crystal	symmetry	theory	result	experiment
PdCrCl6	C2/m	r2SCAN+U+rVV10	density 3.40 g cm⁻³; energy above the convex hull of competing phases 15 meV per atom	-
KNaCl2	I41/amd	r2SCAN+rVV10	density 2.10 g cm⁻³; energy above the convex hull of competing phases 33 meV per atom; atomisation energy per atom 3.35 eV/atom	Na0.5K0.5Cl (alloy, Fm-3m): density = 2.0538 g/cm³ (X-ray density from lattice constant)
Ag2MnTe3	Imm2	r2SCAN meta-GGA	density 5.88 g cm⁻³; energy above the convex hull of competing phases 97 meV per atom; atomisation energy per atom 2.78 eV/atom; density of states at the Fermi level 0.55 per eV per atom	-
Li10Be2O7	C2	DFT (PBE)	density 2.10 g cm⁻³; energy above the convex hull of competing phases 61 meV per atom; atomisation energy per atom 4.36 eV/atom	-